Calculated properties

Mg3V7Si5O20 (space group C2/m), (001) surface / r²SCAN+U (remark: may be polar) / surface formation energy 1.9 J/m²
Pd2Ni(0001) surface (space group P-3m1) / r²SCAN+rVV10 / surface formation energy 1.6 J/m²
Fe2AlGe (space group I4/mmm), (301) surface / DFT (r2SCAN) / surface formation energy 1.2 J/m²
Cs2AgAu (space group Fm-3m), (211) surface / DFT (r2SCAN) (remark: perhaps lowered by a distortion) / surface formation energy 0.2 J/m²
Rb3SbTe4(101) surface (space group Pnma) / r²SCAN+rVV10 / surface formation energy 0.3 J/m²
Au3Ba4Ra2Sb3(0001) surface (space group P-3m1) / r²SCAN+rVV10 / surface formation energy 0.6 J/m²
Cs3Sb2Br9(10-13) surface (space group P-3m1) / DFT (r2SCAN) / surface formation energy 0.1 J/m²
Th2CuAgN2Te2(001) surface (space group P-4m2) / DFT (r2SCAN) / surface formation energy 0.7 J/m²